We ran r2SCAN meta-GGA on the 12 Ga atoms in amorphous In-Ga-Zn oxide (In:Ga:Zn = 2:1:3) (defect-free, quenched sample 4) (remark: not checked against measurements; a learned potential made the glass) and found that its mean initial-state Ga 1s binding-energy shift (of the 10 bonded to 4 O, relative to the mean of all) is -0.01 eV.

We ran r2SCAN meta-GGA on N on P's site at the In core of the 30° Shockley partial in InP (F-43m) (Burgers vector 1/6⟨112⟩, line along ⟨110⟩, glide plane (111), core structure: glide set, with its core atoms paired along the line, one defect per 16.7 Å of line) (remark: this method missed its lab check in Si) and found that its binding energy to the dislocation (positive if they attract, Fermi level 0.56 eV above the valence band) is 0.37 eV and its binding energy to the dislocation (positive if they attract, Fermi level 1.01 eV above the valence band) is 0.35 eV.

We ran r2SCAN+rVV10//rev-vdW-DF2 on CHOH coadsorbed with acac on Mo(110) (acac preadsorbed at 2.3 nm⁻²) (1.75 nm² cell, acac: acetylacetonate) (remark: the same calculation in rev-vdW-DF2 missed its lab check on clean surfaces; an adsorbed state may be short-lived; the layer has a lower arrangement that the search missed; the clean surface's cell may differ in width) and found that its change in adsorption energy from the clean surface (positive if weaker) is 0.13 eV.

We ran rev-vdW-DF2 on Ru(CO)4 adsorbed on CsCl-type RuSi(110), Ru/Si termination, Si precoverage 14.4 nm⁻² (periodic surface cell of 0.97 square nanometres) (remark: an adsorbed state may be short-lived) and found that its net Bader charge on the adsorbate is -0.71 e, its work function change on adsorption is 0.62 eV and its highest harmonic wavenumber of the adsorbate is 2038 cm-1.